Computed values

Within r²SCAN, BaCaMg2Ga2 (P-3m1) is found to have a V_zz at the Ba nucleus of -5.33 ×10²¹ V/m², a barium electric field gradient (EFG) asymmetry parameter of 0.00, a magnitude of the Ba quadrupole coupling constant of 30.4 MHz, a maximum barium nuclear quadrupole resonance (NQR) frequency of 15.2 MHz, a V_zz at the Ca nucleus of 0.61 ×10²¹ V/m² and a calcium electric field gradient (EFG) asymmetry parameter of 0.00.
Within r²SCAN, orthorhombic V3SiC (Cmcm) is found to have a V_zz at the Si nucleus of -1.73 ×10²¹ V/m², a silicon electric field gradient (EFG) asymmetry parameter of 0.86, a V_zz at the C nucleus of -0.52 ×10²¹ V/m² and a carbon electric field gradient (EFG) asymmetry parameter of 0.04.
Within r²SCAN, orthorhombic LaMg6Ni6 (Immm) is found to have a V_zz at the La nucleus of -0.80 ×10²¹ V/m², a lanthanum electric field gradient (EFG) asymmetry parameter of 0.20, a magnitude of the La quadrupole coupling constant of 3.99 MHz and a maximum lanthanum nuclear quadrupole resonance (NQR) frequency of 0.851 MHz.
hexagonal Hf2AlB6 (P6/mmm) was studied in r²SCAN, where its V_zz at the Hf nucleus equals 6.68 ×10²¹ V/m², its hafnium electric field gradient (EFG) asymmetry parameter equals 0.00, its magnitude of the Hf quadrupole coupling constant equals 544 MHz, its maximum hafnium nuclear quadrupole resonance (NQR) frequency equals 117 MHz, its V_zz at the Al nucleus equals 0.99 ×10²¹ V/m² and its aluminum electric field gradient (EFG) asymmetry parameter equals 0.00.